DFT results

## aqueous species Fe(C<sub>5</sub>H<sub>7</sub>O<sub>2</sub>)(OH)(H<sub>2</sub>O)<sub>3</sub>⁺, octahedral, sextet, ligand bound by 2 carbonyl O; ligand, in any protonation state: acetylacetonate
ωB97M-V/SMD//B3LYP-D4 with 12 explicit outer waters results
total intrinsic atomic orbital charge on the outer waters: 0.33 e

## N on O's site in amorphous In-Zn oxide (In:Zn = 1:5), at an O site originally bonded to Zn at 1.94 Å, In at 2.09 Å, In at 2.25 Å, Fermi level at the conduction band minimum, against ½N2 and ½O2
DD-PBE0 results
remark: a learned potential made the glass; not checked against measurements, and a related check on crystals missed; one site in one model; may include the glass's own relaxation
formation energy (charge +1): 4.82 eV
formation energy (charge -1): 3.60 eV

## atomic O adsorbed on Mo/N-terminated β-Mo2N(001)
RPBE//rev-vdW-DF2 results
remark: the same calculation in rev-vdW-DF2 missed its lab check
formation energy (against H2O(g) and H2(g)): -0.46 eV

## amorphous In-Ga-Zn oxide (In:Ga:Zn = 4:2:3), In atom (with a share of the trapped electrons; neighbours O at 2.15, 2.16, 2.16, 2.27 and 2.52 Å; nearest metal In at 3.09 Å; 1.73 Å from the defect) at an O vacancy (charge 0; the missing O was bonded to 3 In and 1 Zn; nearest metals In at 1.7 Å, In at 2.1 Å, Zn at 2.4 Å, In at 2.7 Å and Zn at 3.1 Å)
LAK on r²SCAN geometries results
remark: such values missed their lab check, which had only other elements; a learned potential made the glass; it may ionize in a larger cell
quadrupole coupling C_Q of ¹¹⁵In: 109 MHz
field-gradient asymmetry η: 0.85